Simulation summary

At the r2SCAN level, tetragonal UOS [P4/nmm] shows a N(EF) of 0.035 per eV per atom.
At the r2SCAN level, hexagonal BaGa3 [P63/mmc] shows a N(EF) of 0.62 per eV per atom.
At the r2SCAN level, orthorhombic HfZn5 [Cmmm] shows a N(EF) of 0.32 per eV per atom.
According to r2SCAN, AgTi3S6 [R-3] has a N(EF) of 0.42 per eV per atom.
At the r2SCAN level, Y2Pd4AlSi3 [P-4m2] shows a N(EF) of 0.47 per eV per atom.
At the r2SCAN level, tetragonal ScCu2Al2 [I4/mmm] shows a N(EF) of 0.47 per eV per atom.
According to r2SCAN, orthorhombic FeCo2Ni [Cmme] has a N(EF) of 0.54 per eV per atom.
According to r2SCAN, orthorhombic Zr2Co3 [Fdd2] has a N(EF) of 0.87 per eV per atom.
According to r2SCAN, tetragonal MgTi2MnIr2Ga2 [P-4m2] has a N(EF) of 0.098 per eV per atom.
At the r2SCAN level, orthorhombic La5Mg3 [Cmmm] shows a N(EF) of 1.24 per eV per atom.
According to r2SCAN, monoclinic NbV6Mo3 [P21/m] has a N(EF) of 0.99 per eV per atom.
At the r2SCAN level, orthorhombic Ru3PtGa4 [Pmmm] shows a N(EF) of 0.33 per eV per atom.